Simulation summary

[SevenNet-l3i5 (machine-learned potential)] SrZn3In (I4mm, tetragonal): lowest ω_opt(Γ) (< 0 if imaginary) = 10.62 cm-1